| compound | space group | method | n (E ∥ a, λ = 589 nm) | refractive index nb at 589 nm | RI (λ = 589 nm, ⊥ ab plane) |
|---|---|---|---|---|---|
| Ca2CeHfP4 | P2/m | r2SCAN shifted to the HSE06 gap | 3.25 | 3.46 | 3.16 |